Computed values

AuCuSO (R3m, rhombohedral) by DFT (PBEsol) → density of states within about 0.2 eV of the Fermi energy 0.529 states/eV per atom, average band velocity magnitude at EF 3.145 10⁵ m/s
SmAgPb (P63mc, hexagonal) by DFT (r2SCAN) (remark: doubtful) → density of states within about 0.2 eV of the Fermi energy 2.092 states/eV per atom
Sr6IrO (P-31m, trigonal), +1.6% uniaxial strain along [0001], other dimensions held by DFT (PBEsol) → density of states within about 0.2 eV of the Fermi energy 0.665 states/eV per atom, strain energy per atom 1.820 meV atom⁻¹, uniaxial stress σ (positive in tension) 0.942 GPa
Cs3PbSb3 (Cm, monoclinic) by DFT (r2SCAN) → density of states within about 0.2 eV of the Fermi energy 0.096 states/eV per atom
Ti2NbSb (Ama2), -0.75% biaxial strain in the (001) plane by DFT (r2SCAN) → density of states within about 0.2 eV of the Fermi energy 1.267 states/eV per atom, strain energy per atom 0.928 meV atom⁻¹, direction-averaged in-plane stress σip (positive for tension) -1.166 GPa
Co4AgNi (P-6m2, hexagonal) by MS-B86bl → density of states within about 0.2 eV of the Fermi energy 0.602 states/eV per atom, spin polarization near EF -51.24 %, maximum site-projected spin moment 1.822 μ_B
CoGe2 (cobalt digermanide) (P42/mnm, tetragonal) by mBEEF → density of states within about 0.2 eV of the Fermi energy 0.442 states/eV per atom
W2GaC (P63/mmc, hexagonal) by DFT (PBEsol) → density of states within about 0.2 eV of the Fermi energy 0.530 states/eV per atom
SrRhO3 (Imma, orthorhombic) by DFT (r2SCAN) → density of states within about 0.2 eV of the Fermi energy 0.432 states/eV per atom, spin polarization near EF -94.29 %, maximum site-projected spin moment 0.593 μ_B
Mn2Fe5In (I4/mmm, tetragonal), on the lattice of Mn2Fe5Al by HSE12 (remark: doubtful: the cell isn't fully relaxed) → density of states within about 0.2 eV of the Fermi energy 0.293 states/eV per atom, spin polarization near EF -21.18 %, maximum site-projected spin moment 3.858 μ_B
TaW4Cr4 (I4/mmm, tetragonal), +1% biaxial strain in the (001) plane by hybrid DFT (HSE06) → density of states within about 0.2 eV of the Fermi energy 0.384 states/eV per atom
NbAu5 (Cmmm, orthorhombic), +1% biaxial strain in the (001) plane by DFT (LDA) → density of states within about 0.2 eV of the Fermi energy 0.861 states/eV per atom
Ta2CoAl3 (R-3m, rhombohedral) by DFT (r2SCAN) → density of states within about 0.2 eV of the Fermi energy 0.754 states/eV per atom
Ir2NbGe2 (I4/mmm, tetragonal), on the lattice of Co2NbGe2 by rev-vdW-DF2 → density of states within about 0.2 eV of the Fermi energy 0.454 states/eV per atom
Sr2LiAl7 (P-4m2, tetragonal) by DFT (PBEsol) (remark: doubtful) → density of states within about 0.2 eV of the Fermi energy 0.327 states/eV per atom
Ru4CoAl5 (P4/mmm, tetragonal) by DFT (r2SCAN) → density of states within about 0.2 eV of the Fermi energy 0.660 states/eV per atom